First-principles data

Within DFT-HSE06, the molybdenum-oxygen pair (Mo_{In}–Oᵢ) in bixbyite indium sesquioxide (Ia-3) (charge 0, spin 1/2, on the In site with 6 O at a mean 2.19 Å, about C1 symmetry, nucleus: In with 6 O at 2.12 to 2.22 Å, 3.32 Å from the atom with the most spin) (remark: the isotropic part lacks core polarization) is found to have a Fermi contact hyperfine parameter a of ¹¹⁵In of 117 MHz and an axial hyperfine parameter b for indium-115 (with A∥ = a + 2b) of 1.75 MHz.

Within DFT-HSE06, the phosphorus-phosphorus pair (P_{In}–P_{In}) in indium(III) phosphide (charge +1, spin 1/2, about C1 symmetry, nucleus: In with 4 P at 2.54 to 2.61 Å, 6.35 Å from the atom with the most spin) (remark: this charge is never the stable one; the isotropic part lacks core polarization) is found to have a Fermi contact hyperfine parameter a of ¹¹⁵In of 107 MHz and an axial hyperfine parameter b for indium-115 (with A∥ = a + 2b) of 5.61 MHz.